First-principles data

additional antimony atom in the amorphous TaB₂ matrix, relaxed from the largest voids, mean over sites; RPBE on r²SCAN geometries (remark: the same calculation in r2SCAN missed its lab check; a learned potential made the glass; other atoms move most in some hops; single hops understate the barrier to diffusion); min Em (single hop): 2.61 eV; solution energy at the saddle point of the lowest-barrier hop, relative to bulk Sb: 6.23 eV
additional lanthanum atom in the amorphous Mo₂C matrix, relaxed from the largest voids, mean over sites; r²SCAN (remark: this method missed its lab check; a learned potential made the glass; a lower path may be missing; single hops understate the barrier to diffusion); min Em (single hop): 2.65 eV; solution energy at the saddle point of the lowest-barrier hop, relative to bulk La: 4.25 eV
additional lithium atom in the amorphous W₃₆Si₁₄N₅₀ matrix, relaxed from the largest voids, mean over sites; PBEsol on r²SCAN geometries (remark: the same calculation in r2SCAN missed its lab check; a learned potential made the glass; single hops understate the barrier to diffusion); min Em (single hop): 1.28 eV
additional zirconium atom in the amorphous W₆₄B₂₀N₁₆ matrix, relaxed from the largest voids, mean over sites; PBEsol on r²SCAN geometries (remark: the same calculation in r2SCAN missed its lab check; a learned potential made the glass; other atoms move most in some hops; single hops understate the barrier to diffusion); min Em (single hop): 2.82 eV; solution energy at the saddle point of the lowest-barrier hop, relative to bulk Zr: 2.43 eV
additional yttrium atom in the amorphous W₂C matrix, relaxed from the largest voids, mean over sites; RPBE on r²SCAN geometries (remark: the same calculation in r2SCAN missed its lab check; a learned potential made the glass; other atoms move most in some hops; single hops understate the barrier to diffusion); min Em (single hop): 3.02 eV; solution energy at the saddle point of the lowest-barrier hop, relative to bulk Y: 3.40 eV
additional indium atom in the amorphous TaB₂ matrix, relaxed from the largest voids, mean over sites; RPBE on r²SCAN geometries (remark: the same calculation in r2SCAN missed its lab check; a learned potential made the glass; other atoms move most in some hops; single hops understate the barrier to diffusion); min Em (single hop): 2.17 eV; solution energy at the saddle point of the lowest-barrier hop, relative to bulk In: 5.94 eV
additional silicon atom in the amorphous Ru₅₀Ti₅₀ matrix, relaxed from the largest voids, mean over sites; RPBE on r²SCAN geometries (remark: the same calculation in r2SCAN missed its lab check; a learned potential made the glass; the glass settled further at some sites; some hops end in hardly any well; single hops understate the barrier to diffusion); min Em (single hop): 0.87 eV
additional silver atom in the amorphous Ru₇₂B₂₈ matrix, relaxed from the largest voids, mean over sites; PBEsol on r²SCAN geometries (remark: the same calculation in r2SCAN missed its lab check; a learned potential made the glass; single hops understate the barrier to diffusion); min Em (single hop): 2.09 eV
additional lanthanum atom in the amorphous Ru₃₇Ta₃₇N₂₆ matrix, relaxed from the largest voids, mean over sites; r²SCAN (remark: this method missed its lab check; a learned potential made the glass; other atoms move most in some hops; single hops understate the barrier to diffusion); min Em (single hop): 2.82 eV; solution energy at the saddle point of the lowest-barrier hop, relative to bulk La: 3.27 eV
additional silver atom in the amorphous W₃₉Si₂₃N₃₈ matrix, relaxed from the largest voids, mean over sites; r²SCAN (remark: this method missed its lab check; a learned potential made the glass; some hops end in hardly any well; single hops understate the barrier to diffusion); min Em (single hop): 1.95 eV
additional gold atom in the amorphous Ta₄N₅ matrix, relaxed from the largest voids, mean over sites; RPBE on r²SCAN geometries (remark: the same calculation in r2SCAN missed its lab check; a learned potential made the glass; single hops understate the barrier to diffusion); min Em (single hop): 2.16 eV
additional vanadium atom in the amorphous Ti₄₇N₃₃O₂₀ matrix, relaxed from the largest voids, mean over sites; PBEsol on r²SCAN geometries (remark: the same calculation in r2SCAN missed its lab check; a learned potential made the glass; single hops understate the barrier to diffusion); min Em (single hop): 1.18 eV